Computed values

Formula & Symmetry & Theory & Result \\
\hline
HfAl2F8 & C2/m & PBEsol & lowest optical phonon frequency at Γ (imaginary shown as negative) 62.78 cm⁻¹; mean clamped-ion dielectric constant 2.666; isotropically averaged refractive index n(λ → ∞) 1.633 \\
Cs$_{2}$SnCl$_{2}$At$_{2}$ & I4/mmm & PBEsol & lowest optical phonon frequency at Γ (imaginary shown as negative) 19.88 cm⁻¹ \\
In$_{4}$Al$_{2}$P$_{5}$As & P3m1 & GFN1-xTB (tight binding) & lowest optical phonon frequency at Γ (imaginary shown as negative) 25.88 cm⁻¹ \\
Cs$_{2}$KHTe$_{2}$O$_{8}$ & C2/m & PBEsol & lowest optical phonon frequency at Γ (imaginary shown as negative) -173.3 cm⁻¹; mean clamped-ion dielectric constant 2.804; isotropically averaged refractive index n(λ → ∞) 1.675 \\
Hf$_{5}$IrGa$_{2}$ & I4/mmm & HSE06 & lowest optical phonon frequency at Γ (imaginary shown as negative) 82.97 cm⁻¹ \\
ordered PbSnSe$_{0.5}$S$_{1.5}$ & Cmmm & MACE-MPA-0 (machine-learned potential) & lowest optical phonon frequency at Γ (imaginary shown as negative) -112.8 cm⁻¹ \\
Hf$_{5}$Zn$_{2}$Al & I4/mmm & HSE06 & lowest optical phonon frequency at Γ (imaginary shown as negative) 80.91 cm⁻¹ \\
CoIr$_{3}$Ge$_{2}$ & P$\bar{6}$m2 & PET-OMat-S (machine-learned potential) & lowest optical phonon frequency at Γ (imaginary shown as negative) -63.07 cm⁻¹ \\
PdNi3Ge2 & P3m1 & PET-OMat-S (machine-learned potential) & lowest optical phonon frequency at Γ (imaginary shown as negative) 44.76 cm⁻¹ \\
CrPd$_{5}$P & P4/mmm & MACE-MPA-0 (machine-learned potential) & lowest optical phonon frequency at Γ (imaginary shown as negative) 73.27 cm⁻¹ \\
SrTiH4 & R-3m & HSE06 & lowest optical phonon frequency at Γ (imaginary shown as negative) 128.6 cm⁻¹ \\
Pb$_{2}$HgSeTe$_{2}$ & I4/mmm & PET-OMat-S (machine-learned potential) & lowest optical phonon frequency at Γ (imaginary shown as negative) -55.50 cm⁻¹ \\